Computed values

HISS run on C dangling bond (backed by three Si, a C adatom over a second-layer C) with added OH near the interface of SiO2 on the polar faces of 4H-SiC, 0.4 Å into the amorphous SiO2 from interface 1, the Si face, (0001), of 4H-SiC against SiO2 (remark: one site in one model; a metastable level in HSE06; a lower structure may be missing; the defect moves or rebonds away from this site; its depth differs with its charge; the same calculation in HSE06 missed its lab check) finished: (+2/+1) charge transition level above the VBM of 4H-SiC = 1.27 eV, (+1/0) charge transition level above the VBM of 4H-SiC = 0.92 eV